When SnGe5Se5Te (P3m1, #156) (at 1.5 GPa) is calculated with r2SCAN (remark: without LO-TO splitting), the top optical phonon is 206 cm⁻¹.
We ran r2SCAN on Ti3NbGa2N2 (P3m1, #156) (remark: without LO-TO splitting) and found that its top optical phonon is 591 cm⁻¹.
We ran MACE-MPA-0 (machine-learned potential) on RbScCdBr6 (P312, #149) (remark: without LO-TO splitting) and found that its top optical phonon is 236 cm⁻¹.
We ran HSE06 on HfV2In4 (I4/mmm, #139) (remark: without LO-TO splitting) and found that its top optical phonon is 268 cm⁻¹.